Simulation summary

When N on O's site in HfB2O5 (P21/c) is calculated with the study of a defect (r2SCAN, against HSE06's band edges), the defect's formation energy in mid-gap, under the growth that favours it is 2.18 eV.

When a H interstitial (H_i) in PdPtS4 (P2_1/c) is calculated with the study of a defect (r2SCAN+rVV10, against HSE06's band edges), the defect's formation energy in mid-gap, under the growth that favours it is 1.35 eV.

We ran the study of a defect (r2SCAN, against HSE06's band edges) on Cd on La's site in La2WO6 (Pmn21) and found that its defect's formation energy in mid-gap, under the growth that favours it is 0.30 eV.

We ran the study of a defect (r2SCAN+rVV10, against HSE06's band edges) on Se on the Br site (Se_Br) in RbCa2AsBr2 (P-3m1) and found that its defect's formation energy in mid-gap, under the growth that favours it is 0.41 eV.

We ran the study of a defect (r2SCAN+rVV10, against HSE06's band edges) on a H interstitial (H_i) in Ca4SnSe2S3 (Cmcm) and found that its defect's formation energy in mid-gap, under the growth that favours it is 0.80 eV.

When a H interstitial (H_i) in Cu2SiSe3 (Cc) is calculated with the study of a defect (r2SCAN+rVV10, against HSE06's band edges), the defect's formation energy in mid-gap, under the growth that favours it is 1.33 eV and the formation energy of interstitial H⁺ at the valence-band top is 1.38 eV.

We ran the study of a defect (r2SCAN, against HSE06's band edges) on N on the O site (N_O) in BaCu2O2 (I4_1/amd) and found that its defect's formation energy in mid-gap, under the growth that favours it is 3.15 eV.

We ran the study of a defect (r2SCAN, against HSE06's band edges, with one trapped carrier's self-interaction removed) on a H interstitial (H_i) in ScTaSi2O8 (I-4m2) and found that its defect's formation energy in mid-gap, under the growth that favours it is 0.75 eV.